Calculations on gaseous FeH2(CO) (name: carbonyldihydridoiron) with B2GP-PLYP-D3(BJ)//ωB97X-D3(BJ) (remark: a ground state's spin is unsure) yield an electronic energy difference (triplet minus quintet) of -0.03 eV.
Calculations on an iron atom occupying a carbon lattice site in 3C-CSi (off-site Fe (Fe_i-vacancy-like), q = +1, spin moment 1 μB per defect, n_def = 1×10²⁰ cm⁻³, carrier scattering not included) with r2SCAN + T-matrix and Boltzmann transport (remark: this method missed its lab check on dopants that give free carriers; the defect's scattering is probably a little low; leaves out scattering by the defect's spin or reorientation) yield a mean defect-induced phonon scattering rate at 2 THz of 0.95 ns⁻¹, a mean defect-induced phonon scattering rate at 3 THz of 13 ns⁻¹, a mean defect-induced phonon scattering rate at 4 THz of 240 ns⁻¹, a mean defect-induced phonon scattering rate at 6 THz of 180 ns⁻¹, a mean defect-induced phonon scattering rate at 8 THz of 160 ns⁻¹ and a mean defect-induced phonon scattering rate at 12 THz of 140 ns⁻¹.
With DD-PBE0, we obtain for hydrogen interstitial defect in a-In-Zn-O, In/Zn = 1/5 (simulation cell of 150 atoms, sample ID 6, Fermi level at the conduction band bottom, energies vs. ½H2) (remark: a learned potential made the glass; not checked against measurements) a defect formation energy at the lowest-energy site, q = +1 of -0.71 eV and a ΔEf(q = -1) at the lowest-energy site, with q = -1 limited to the hydride of 0.24 eV.
With B3LYP-D4/C-PCM with no outer waters, we obtain for aqueous [Co(C3H5O3)(H2O)5]⁺ (octahedral, quartet, ligand bound by 1 carboxyl O, protonated at alcohol O; ligand, in any protonation state: L-lactate) a harmonic frequency of the highest-energy normal mode of 3827 cm^-1.
With LC-ωPBE-D3(BJ)/SMD//B3LYP-D4, we obtain for the aqueous cleavage of the Ga-O bond of Ga(OH)2(H2O)-OSi(OH)3 (a cluster model of a silicate of Ga) by HF2⁻ (3 further explicit waters, etchant at 1 mol/L, a path on which the metal first binds the new group) (remark: this method missed its lab check; the change with temperature is unreliable; the metal has fewer neighbors than in many solids, so may react far more easily than its film; the metal may hold too few waters; ωB97M-V's barriers on metals are below measured ones; forms with a further bridge, which can be much lower, were left out) a log10 of the reaction rate per bond in 1/s from the Eyring equation at 80 °C with 1 M etchant of 7.7.
Calculations on an In atom (neighbours O at 2.05, 2.10, 2.11, 2.19 and 2.21 Å; nearest metal Zn at 2.98 Å; 5.01 Å from the defect) at an O vacancy holding one H (charge 0; as H on metal; the missing O was bonded to 3 In and 1 Ga; nearest metals In at 2.0 Å, Ga at 2.1 Å, In at 2.2 Å, In at 2.3 Å and Zn at 3.2 Å) in amorphous In-Ga-Zn oxide (In:Ga:Zn = 3:1:2) with LAK on r2SCAN geometries (remark: not checked against measurements; a learned potential made the glass; it may ionize in a larger cell; the isotropic part lacks core polarization; this form is never the stable one in HSE06) yield an isotropic hyperfine constant A_iso of ¹¹⁵In of 56.6 MHz, a smallest-magnitude principal value of the ¹¹⁵In hyperfine tensor of 54.5 MHz, an intermediate-magnitude principal value of the ¹¹⁵In hyperfine tensor of 54.9 MHz and a strongest principal hyperfine coupling to the indium-115 nucleus of 60.4 MHz.
With ωB97M-V/C-PCM//B3LYP-D4, we obtain for the aqueous-phase water attack that breaks the Si-O bond of the Si oxynitride model cluster Si(NH2)(OH)2-OSiH3 (3 additional explicit water molecules, pure water, associative mechanism) (remark: this method missed its lab check) a Gibbs free energy of the reactant complex relative to the separated reactants at 25 °C of 9.6 kJ mol⁻¹, a Gibbs energy change at 25 °C on going from the separated reactants to transition state 1 (Si-O formation accompanied by 2 H transfers) of 61.1 kJ mol⁻¹, a Gibbs energy of the addition intermediate at 25 °C measured from the isolated reactants of -5.8 kJ mol⁻¹, a relative free energy of TS2 at 25 °C (Si-O cleavage, separated reactants taken as zero) of 64.8 kJ mol⁻¹ and a Gibbs energy ΔG of the post-reactive complex relative to the reactants at infinite separation (25 °C) of 19.2 kJ mol⁻¹.
Calculations on the reaction Ru(tmm)(CO)3 → Ru(tmm)(CO)2* + CO* (with further changes of bonds; Ru(tmm)(CO)3 = tricarbonyl(trimethylenemethane)ruthenium) on bare NiSi(010), in the setting Pnma, whose b is the shortest axis (1.13 nm² cell) with rev-vdW-DF2//r2SCAN+rVV10 (remark: r2SCAN+rVV10 missed its lab check on barriers; a lower, reacted state exists; the adsorbed molecule has a nearly broken bond; the slab has a lower form) yield a reaction barrier from the adsorbed state of 0.41 eV.
Calculations on O in place of one Co atom 0.9 Å below the Co/Si-terminated CoSi(100) surface (O relaxes off the site) with BEEF-vdW on rescaled rev-vdW-DF2 geometries (remark: the same calculation in rev-vdW-DF2 missed its lab check on pure metals) yield an E_segr from a like site at 4.3 Å depth to this site (negative if exothermic) of -2.57 eV.
Calculations on the 180° domain wall on (21-30) in wurtzite AlP (an IDB* with a kink every 2½ cells, whose step moves those kinks) with GGA-PBEsol (remark: not checked against measurements) yield a domain-wall energy of 226.2 mJ/m², a domain-wall motion barrier per unit wall area of 151.1 mJ/m² and a polarization jump across the domain wall of 184.1 μC/cm².
Calculations on the etch step (*O)3Si(CH3) + H2O(g) → (*O)3Si(OH) + CH4(g) (H2O replacing CH3) on amorphous SiO2 slab with 4.1 Si-bound CH3 groups per nm² of surface (at the Si atom initially coordinated to three O at 1.61, 1.64 and 1.66 Å and one C at 1.84 Å, breaking the 1.84 Å bond, 1.45 nm² supercell) with HSE06-D3(BJ)//r2SCAN+rVV10 with a ωB97M-V cluster correction (remark: r2SCAN+rVV10 missed its lab check on barriers; may include the release of crowding strain; one patch of a glass that a learned potential made; one site of one small amorphous model) yield an activation energy Ea with respect to the adsorbed reactant state of 2.33 eV, a saddle-point energy relative to the separated-reactant asymptote of 1.95 eV and a backward activation energy Ea,b (adsorbed products as reference) of 3.27 eV.
With LAK on r2SCAN geometries, we obtain for an In atom (with a share of the trapped electrons; neighbours O at 2.11, 2.12, 2.22 and 2.41 Å; nearest metal In at 2.88 Å; 4.34 Å from the defect) at interstitial H (charge -1; as a hydroxyl; nearest metals Ga at 2.5 Å, Zn at 2.5 Å, In at 2.6 Å, In at 2.6 Å and Zn at 3.3 Å) in amorphous InGaZnO4 (cooled at 3 K/ps) (remark: such values missed their lab check, which had only other elements; a learned potential made the glass; it may ionize in a larger cell; metals trap two of the electrons, and in HSE06 such forms are almost never as stable as charge +1) a quadrupole coupling constant C_Q of ¹¹⁵In of -271 MHz and an EFG asymmetry parameter η of 0.53.
Calculations on the process CF3Br(g) + e⁻ → CF3(g) + Br⁺(g) + 2e⁻ with CCSD(T)//ωB97X-D3(BJ) yield a thermochemical threshold at 0 K of 14.63 eV.
With optB88-vdW//r2SCAN+rVV10, we obtain for the reaction Mo(cht)(CO)3 → C10H7MoO3* + H* (by C-H scission, on the surface's metal atoms; Mo(cht)(CO)3 = tricarbonyl(cycloheptatriene)molybdenum) at a full inhibitor layer of acetic acid (bound by AcOH → C2H3O2* + ½ H2; 5.6 per nm²), less one molecule per cell, on bare TiN(100) (1.78 nm² cell) (remark: not checked against measurements) a ΔE‡ relative to the separated reactants of 1.19 eV, a reaction barrier from the adsorbed state of 2.44 eV, an ETS(inhibited) − ETS(uninhibited), each at its best site of 1.64 eV and a reaction energy from the separated reactants to the adsorbed products of 1.14 eV.
Calculations on the initial uptake of Mo(C6H6)2 after the inhibitor aniline (100 Pa; a layer with a one-molecule gap in each cell wherever it stays) on bare W(110) vs. amorphous Si3N4 (4.3 nm⁻² NH2, 4.3 nm⁻² NH) (at 10 Pa precursor) with transition-state theory on r2SCAN+rVV10 (no better than guessing on published processes) (remark: this method missed its lab check on sticking probabilities; first steps on ideal surfaces, not a film's selectivity; one patch of a glass that a learned potential made; the limits are for a further step that takes 1 s or no time; the slab has a lower form; this approach missed its lab check on selectivity; uptake on Si3N4 may be too low; uptake on W(110) may be too high) yield a lower bound on the uptake rate on W(110) relative to that on Si3N4 at 150 °C, as log10 of 16.8, a lower bound on the uptake rate on W(110) relative to that on Si3N4 at 250 °C, as log10 of 14.5, a lower bound on the uptake rate on W(110) relative to that on Si3N4 at 350 °C, as log10 of 13.0, a log10(uptake rate on W(110) / uptake rate on Si3N4) at 150 °C, upper limit of 20.4, a log10(uptake rate on W(110) / uptake rate on Si3N4) at 250 °C, upper limit of 17.4 and a log10(uptake rate on W(110) / uptake rate on Si3N4) at 350 °C, upper limit of 15.2.
Calculations on aluminum and silicon co-doped monoclinic ZrO2 (P21/c) on 6.25% and 3.12% of cation sites respectively, with 1.56% of O sites vacant for charge compensation (0 GPa, Zr29Al2SiO63 quasirandom supercell, single configuration) with GGA-PBEsol yield a ⟨ε^S⟩, static relative permittivity of 19.6, a lowest principal static dielectric constant at constant strain of 17.2, an intermediate principal static κ at fixed strain of 19.5 and a greatest principal value of the static relative permittivity tensor at zero strain change of 22.1.
With PBE0-D3(BJ), we obtain for the gas-phase reaction S(OtBu)2 → S(OtBu) + OtBu (remark: not checked against measurements) a BDE at 298 K of 255.7 kJ mol⁻¹ and a reaction entropy at 298 K and 1 bar of 202 J/(mol K).
With rev-vdW-DF2//r2SCAN+rVV10, we obtain for the reaction CuCl2(PMe3)2* → CuCl2(PMe3)2(g) at the added Cu atom (originally bonded to 3 Cu) on Cu(111) with an adatom (1.37 nm² surface cell) (remark: not checked against measurements; a state may be metastable) an energy to desorb the etch product of 2.46 eV.
With r²SCAN, we obtain for a substitutional cadmium impurity in W in Im-3m (remark: the same calculation in PBEsol missed its lab check) a triply degenerate eigenvalue of the elastic dipole tensor (> 0 for dilatation of the crystal) of 5.3 eV.
With B2GP-PLYP-D3(BJ)//ωB97X-D3(BJ), we obtain for the gas-phase dissociative electron attachment e⁻ + Si(CH2tBu)Cl3 → Si(CH2tBu)Cl2⁻ + Cl (remark: not checked against measurements) a thermochemical threshold at 0 K of 2.53 eV.
With optB88-vdW//r2SCAN+rVV10, we obtain for MoCl5 adsorbed on a full inhibitor layer of ethanol (bound by EtOH → C2H5O* + ½ H2; 5.9 per nm²), less one molecule per cell, on bare molybdenum(110) (1.54 nm² supercell) (remark: not checked against measurements; the inhibitors move aside, over an unknown barrier; the reference layer relaxed to a lower form) a molecular adsorption energy, E(surface + molecule) − E(surface) − E(molecule) of -4.80 eV.
With rev-vdW-DF2, we obtain for CHCHCHC(ads) on O-precovered Ru(0001) with an O areal density of 9.8 × 10^14 cm⁻² (surface cell area 1.02 nm²) (remark: this method missed its lab check on clean surfaces) a formation energy relative to CH4(g) and H2(g) of 4.57 eV and a coverage-induced change in adsorption energy from the clean surface (positive if weaker) of 1.56 eV.
Calculations on tricarbonyl(2,3-dimethylbutadiene)ruthenium adsorbed on amorphous Al2O3 with 7.2 OH per nm² (1.11 nm² cell) with r2SCAN+rVV10 (remark: one patch of a glass that a learned potential made; the slab has a lower form) yield a shortest adsorbate–surface O–Al distance (O of the adsorbate, Al of the surface) of 2.49 Å and a net QTAIM (Bader) charge of the adsorbed species of 0.01 e.
Calculations on a vacuum-separated HfO2 (010) slab containing 6 cation planes and constructed from the non-centrosymmetric orthorhombic structure (space group Pca2_1) (c as the polar axis, uptake of 1 H2O per surface in a 26 Å² cell) with r2SCAN+rVV10 (remark: not checked against measurements) yield an average nearest-neighbour bond length in cation plane 1 counted inwards from the surface (mean of upper and lower faces) of 2.097 Å, an average nearest-neighbour bond length in cation plane 2 counted inwards from the surface (mean of upper and lower faces) of 2.131 Å and an average nearest-neighbour bond length in cation plane 3 counted inwards from the surface (mean of upper and lower faces) of 2.134 Å.